Relaxed structures from a DFT study of these cases:
- Sc in place of one Al atom in the top plane of the Al-terminated Al3Ti(110) surface
- Sc in place of one Al atom 1.1 Å below the Al-terminated Al3Ti(110) surface
- Sc in place of one Al atom 4.0 Å below the Al-terminated Al3Ti(110) surface
- Sc in place of one Al atom 5.4 Å below the Al-terminated Al3Ti(110) surface

They can include metastable forms, forms that only their symmetry keeps from distorting, and reference structures, such as a clean host or a free molecule. Many lattices were held, and may come from another functional. Learned potentials proposed many of the starting structures, and made any amorphous part.

A slab (41 Al, 1 Sc and 12 Ti atoms), relaxed in rev-vdW-DF2 with the first 18 atoms held:
54
Lattice="9.1961 0 0 -4.0263 7.6053 0 0 0 24.3" pbc="T T F"
Al 4.598 0 5.5
Al 6.992 1.268 5.5
Al 0.191 2.535 5.5
Al 2.585 3.803 5.5
Al 4.979 5.07 5.5
Al -1.823 6.338 5.5
Ti 0 0 6.854
Al 2.394 1.268 6.854
Ti 4.789 2.535 6.854
Al -2.013 3.803 6.854
Ti 0.381 5.07 6.854
Al 2.776 6.338 6.854
Al 4.598 0 8.209
Al 6.992 1.268 8.209
Al 0.191 2.535 8.209
Al 2.585 3.803 8.209
Al 4.979 5.07 8.209
Al -1.823 6.338 8.209
Al 9.193 0.003 9.567
Ti 2.394 1.267 9.631
Al 4.792 2.531 9.567
Ti 7.183 3.8 9.635
Al 0.381 5.07 9.562
Ti 2.775 6.34 9.636
Al 4.596 0.001 10.931
Al 0.191 2.534 10.931
Al 2.585 3.803 10.929
Al 4.979 5.07 10.933
Al -1.824 6.336 10.929
Al 6.992 1.267 10.98
Ti 0.001 0 12.268
Al 2.394 1.267 12.316
Ti 4.786 2.535 12.268
Al 7.186 3.785 12.326
Ti 0.381 5.07 12.257
Al 2.771 6.355 12.327
Al 4.597 0.006 13.633
Al 0.191 2.529 13.633
Al 2.591 3.802 13.621
Al 4.978 5.071 13.641
Al -1.83 6.338 13.621
Al 6.992 1.268 13.785
Ti 2.394 1.267 15.033
Ti -2.008 3.815 15.033
Ti 2.769 6.325 15.033
Al 0.38 5.07 15.128
Al -0.013 0.029 15.162
Al 4.799 2.507 15.16
Al 0.247 2.602 16.283
Al 2.595 3.824 16.263
Al 4.978 5.07 16.31
Al -1.835 6.316 16.263
Al 0.513 7.538 16.283
Sc 6.99 1.27 16.717

A slab (41 Al, 1 Sc and 12 Ti atoms), relaxed in rev-vdW-DF2 with the first 18 atoms held:
54
Lattice="9.1961 0 0 -4.0263 7.6053 0 0 0 24.3" pbc="T T F"
Al 4.598 0 5.5
Al 6.992 1.268 5.5
Al 0.191 2.535 5.5
Al 2.585 3.803 5.5
Al 4.979 5.07 5.5
Al -1.823 6.338 5.5
Ti 0 0 6.854
Al 2.394 1.268 6.854
Ti 4.789 2.535 6.854
Al -2.013 3.803 6.854
Ti 0.381 5.07 6.854
Al 2.776 6.338 6.854
Al 4.598 0 8.209
Al 6.992 1.268 8.209
Al 0.191 2.535 8.209
Al 2.585 3.803 8.209
Al 4.979 5.07 8.209
Al -1.823 6.338 8.209
Al 0.381 5.07 9.535
Ti 2.394 1.268 9.632
Al 4.792 2.537 9.576
Ti -2.007 3.806 9.641
Ti 2.77 6.335 9.642
Al 5.167 7.604 9.576
Al 4.598 0.009 10.933
Al 6.993 1.268 10.938
Al 0.191 2.527 10.933
Al 2.592 3.797 10.933
Al 4.979 5.07 10.938
Al -1.829 6.343 10.933
Ti 0.381 5.071 12.175
Ti 0.003 0.002 12.299
Al 2.395 1.268 12.333
Ti 4.787 2.534 12.299
Al -2.013 3.803 12.341
Al 2.776 6.339 12.341
Al 4.605 0.02 13.649
Al 0.185 2.516 13.649
Al 2.605 3.797 13.649
Al -1.842 6.344 13.649
Al 6.993 1.268 13.654
Al 4.979 5.071 13.654
Ti 2.395 1.268 15.063
Ti 7.126 3.773 15.076
Sc 0.382 5.071 15.068
Ti 2.834 6.369 15.076
Al 0.021 0.012 15.269
Al 4.768 2.525 15.268
Al 4.627 0.009 16.339
Al 6.992 1.269 16.348
Al 0.163 2.527 16.339
Al 2.609 3.821 16.339
Al 4.979 5.071 16.348
Al -1.845 6.319 16.339

A slab (41 Al, 1 Sc and 12 Ti atoms), relaxed in rev-vdW-DF2 with the first 18 atoms held:
54
Lattice="9.1961 0 0 -4.0263 7.6053 0 0 0 24.3" pbc="T T F"
Al 4.598 0 5.5
Al 6.992 1.268 5.5
Al 0.191 2.535 5.5
Al 2.585 3.803 5.5
Al 4.979 5.07 5.5
Al -1.823 6.338 5.5
Ti 0 0 6.854
Al 2.394 1.268 6.854
Ti 4.789 2.535 6.854
Al -2.013 3.803 6.854
Ti 0.381 5.07 6.854
Al 2.776 6.338 6.854
Al 4.598 0 8.209
Al 6.992 1.268 8.209
Al 0.191 2.535 8.209
Al 2.585 3.803 8.209
Al 4.979 5.07 8.209
Al -1.823 6.338 8.209
Ti 2.775 6.337 9.54
Al 4.789 2.534 9.573
Al 0.381 5.07 9.58
Al 5.169 7.604 9.58
Ti 2.397 1.269 9.661
Ti 7.18 3.801 9.661
Al 7.002 1.269 10.944
Al 0.19 2.534 10.941
Al 2.574 3.8 10.944
Al 4.986 5.077 10.943
Al -1.823 6.337 10.941
Al 0.563 7.597 10.944
Ti 0.091 0.048 12.293
Ti 4.788 2.534 12.292
Ti 0.288 5.021 12.293
Al 2.427 1.284 12.357
Al 7.148 3.784 12.357
Sc 2.774 6.337 12.353
Al 7.004 1.265 13.719
Al 0.19 2.534 13.675
Al 2.571 3.803 13.719
Al 4.984 5.081 13.719
Al -1.823 6.337 13.675
Al 0.565 7.594 13.719
Ti 2.392 1.266 15.067
Ti -2.011 3.804 15.067
Al 4.788 2.535 15.21
Al 0.395 5.077 15.234
Al 5.156 7.598 15.235
Ti 2.775 6.338 15.266
Al 0.19 2.536 16.336
Al -1.822 6.337 16.336
Al 4.569 0.027 16.386
Al 6.987 1.306 16.385
Al 2.591 3.763 16.386
Al 5.008 5.044 16.385

A slab (41 Al, 1 Sc and 12 Ti atoms), relaxed in rev-vdW-DF2 with the first 18 atoms held:
54
Lattice="9.1961 0 0 -4.0263 7.6053 0 0 0 24.3" pbc="T T F"
Al 4.598 0 5.5
Al 6.992 1.268 5.5
Al 0.191 2.535 5.5
Al 2.585 3.803 5.5
Al 4.979 5.07 5.5
Al -1.823 6.338 5.5
Ti 0 0 6.854
Al 2.394 1.268 6.854
Ti 4.789 2.535 6.854
Al -2.013 3.803 6.854
Ti 0.381 5.07 6.854
Al 2.776 6.338 6.854
Al 4.598 0 8.209
Al 6.992 1.268 8.209
Al 0.191 2.535 8.209
Al 2.585 3.803 8.209
Al 4.979 5.07 8.209
Al -1.823 6.338 8.209
Ti 2.414 1.254 9.634
Al 4.789 2.534 9.574
Ti 7.163 3.817 9.635
Al 0.374 5.087 9.579
Ti 2.775 6.338 9.633
Al 5.177 7.589 9.579
Al 6.93 1.235 10.94
Al 2.648 3.836 10.939
Sc 0.192 2.535 11.018
Al 4.99 5.078 10.953
Al -1.823 6.338 10.953
Al 0.562 7.598 10.952
Ti 4.788 2.535 12.297
Ti 0.38 5.099 12.321
Al 2.775 6.338 12.345
Ti 5.17 7.577 12.322
Al 2.42 1.225 12.367
Al 7.158 3.843 12.367
Al 7.009 1.285 13.642
Al 2.565 3.785 13.64
Al 4.959 5.075 13.679
Al -1.823 6.338 13.683
Al 0.591 7.601 13.679
Al 0.189 2.536 13.796
Ti 2.405 1.257 15.095
Ti 7.169 3.814 15.096
Ti 2.774 6.338 15.063
Al 4.787 2.536 15.224
Al 0.374 5.073 15.255
Al -4.023 7.604 15.256
Al 4.607 0.001 16.329
Al 6.999 1.27 16.313
Al 2.575 3.801 16.312
Al 4.967 5.071 16.33
Al -1.825 6.34 16.339
Al 0.189 2.536 16.401
